First-principles data

compound  functional  E_above_hull [meV atom⁻¹]  energy of cohesion [eV atom⁻¹]  D_calc [g/cc]  experiment
hydromagnesite (Mg5(CO3)4(OH)2·4H2O)  r2SCAN+rVV10  11  4.91  2.30  density 2.254 g/cm³ (hydromagnesite, calculated from X-ray cell)